DFT results

Compound; Symmetry; Theory; Result
TcAu2Tl5; P3; DFT-r2SCAN; E_f 0.02 eV atom⁻¹
ScGaO; P2_1/c, #14; DFT-r2SCAN; "energy relative to competing phases 81 meV per atom; Fermi-level density of states 0.16 per eV per atom"
SrZnAl2S5; Pna2_1, #33; DFT-r2SCAN; V/N 22.9 Å³ per atom
Er2Al3N5; P2/m, #10; DFT-r2SCAN; V/N 12.3 Å³ per atom
Co2PtB; Cmcm, #63; DFT-r2SCAN; net magnetic moment μ 0.75 Bohr magnetons per atom
Hf5B2; P-6m2, #187; DFT-r2SCAN; "calculated density 12.81 g/cm^3; energy relative to competing phases 4 meV per atom; atomisation energy per atom 6.77 eV atom⁻¹; Fermi-level density of states 0.40 per eV per atom"
GaGe2Te; P-3m1, #164; DFT-r2SCAN; E_f -0.22 eV atom⁻¹
CoPt4Be3; I4/mmm; DFT-r2SCAN; V/N 12.1 Å³ per atom
Zn2InNbN4; Pc, #7; DFT-r2SCAN; V/N 13.2 Å³ per atom
SiTe2; Ibam, #72; DFT-r2SCAN; E_f -0.08 eV atom⁻¹
CoAl2; Fddd, #70; DFT-r2SCAN; E_f -0.34 eV atom⁻¹
In5Ge3; I4/mmm, #139; DFT-r2SCAN; computed energy band gap 0.00 eV